Calculated properties

Ga₂Al₃As₄Sb(112̄0) (R3m, rhombohedral), 6.1 Å thin film by PET-OMAD-S (machine-learned potential) => surface energy 0.68 J m-2
L10 AuCu(110), 4.0 Å thin film by EAM (force field) => surface energy 1.50 J m-2
InGaAsSb(010) (Pmm2, orthorhombic), 15.4 Å thin film by DFT (PBE) => surface energy 0.39 J m-2
rock-salt ScN (Fm-3m), (110) surface, 6.3 Å film by DFT-LDA (remark: doubtful: it includes the strain energy of another functional's geometry) => surface energy 2.91 J m-2
InGa2AlSb4 (R3m), (11-20) surface, 11.0 Å film by PET-OMat-S (machine-learned potential) => surface energy 0.42 J m-2
GaScO₃(100) (C2/m, monoclinic), 12.7 Å thin film by MACE-MPA-0 (machine-learned potential) => surface energy 0.54 J m-2
B20 NiSi (P213), (001) surface, 4.5 Å film by DFT (PBEsol) => surface energy 1.18 J m-2
rutile VO2 (P42/mnm), (100) surface, 9.1 Å film by DFT-LDA (remark: doubtful: it includes the strain energy of another functional's geometry) => surface energy 1.03 J m-2
ordered Mg₀.₅Zn₀.₅Se(112̄0) (P3m1, trigonal), 10.2 Å thin film by PET-OMAD-S (machine-learned potential) => surface energy 0.37 J m-2
Ba2N (R-3m), (11-20) surface, 7.9 Å film by DFT-LDA => surface energy 0.57 J m-2
NiMg (Pm-3m), (110) surface, 6.4 Å film by r2SCAN+rVV10 (remark: doubtful: it includes the strain energy of another functional's geometry) => surface energy 1.59 J m-2
ordered Hf₀.₇₅Zr₀.₂₅N(100) (Imm2, orthorhombic), 7.8 Å thin film by PET-OMat-S (machine-learned potential) => surface energy 1.93 J m-2
SrRuO₃ (SRO) (Pnma, orthorhombic), (001) slab, 8.3 Å thin film by DFT (PBE) => surface energy 1.06 J m-2
CoNiGeSi(010) (P2₁/m, monoclinic), 8.1 Å thin film by SevenNet-0 (machine-learned potential) => surface energy 1.40 J m-2
TiPdGe(101̄0) (P6̄2m, hexagonal), 18.9 Å thin film by r2SCAN meta-GGA => surface energy 1.70 J m-2
Ta₆CN₅(010) (Amm2, orthorhombic), 9.1 Å thin film by MACE-MPA-0 (machine-learned potential) => surface energy 2.32 J m-2
CoCuSi₄(112̄0) (R3̄m, rhombohedral), 7.7 Å thin film by DFT (PBE) (remark: doubtful: it includes the strain energy of another functional's geometry) => surface energy 1.03 J m-2
ordered Ta₀.₂₅Nb₀.₇₅(110) (Fm3̄m, cubic), 11.6 Å thin film by DFT (PBEsol) => surface energy 2.39 J m-2
RuCoAl₂(110) (P4/mmm, tetragonal), 8.2 Å thin film by DFT-LDA (remark: doubtful: it includes the strain energy of another functional's geometry) => surface energy 2.59 J m-2
CsI₃ (cesium triiodide) (Pnma, orthorhombic), (001) slab, 15.1 Å thin film by r2SCAN meta-GGA => surface energy 0.09 J m-2
beta-iron monoboride(001) (Pnma, orthorhombic), 4.0 Å thin film by DFT (PBE) => surface energy 2.65 J m-2
η2-AlCu(100), 3.9 Å thin film by DFT (PBEsol) => surface energy 1.54 J m-2
SrAgCoAs2 (P4/nmm), (100) surface, 6.5 Å film by PET-OMat-S (machine-learned potential) => surface energy 0.76 J m-2
TiGeSi(110) (F222, orthorhombic), 8.4 Å thin film by r2SCAN meta-GGA (remark: doubtful: it includes the strain energy of another functional's geometry) => surface energy 1.98 J m-2
ordered Sc₀.₅Ga₀.₅N(112̄0) (P3m1, trigonal), 5.1 Å thin film by vdW-DF-C09 (remark: doubtful: it includes the strain energy of another functional's geometry) => surface energy 1.78 J m-2
Sr2OS (R-3m), (11-20) surface, 3.9 Å film by DFT (PBEsol) => surface energy 0.59 J m-2
K₄HgP₂(112̄0) (R3̄m, rhombohedral), 11.2 Å thin film by DFT (PBE) (remark: doubtful: it includes the strain energy of another functional's geometry) => surface energy 0.29 J m-2
theta-Al2Cu (I4/mcm), (101) surface, 3.8 Å film by PET-MAD-S 1.6 (machine-learned potential) => surface energy 1.25 J m-2
face-centered cubic lithium(110), 9.2 Å thin film by DFT (PBE) (remark: doubtful: it includes the strain energy of another functional's geometry) => surface energy 0.54 J m-2
FeB-type titanium monosilicide(100) (Pnma, orthorhombic), 9.6 Å thin film by DFT-LDA => surface energy 2.73 J m-2
RhPtAl₂(110) (P4/mmm, tetragonal), 8.8 Å thin film by DFT-LDA => surface energy 1.58 J m-2
NbW(010) (Cmme, orthorhombic), 9.1 Å thin film by DFT (PBE) (remark: doubtful: it includes the strain energy of another functional's geometry) => surface energy 2.70 J m-2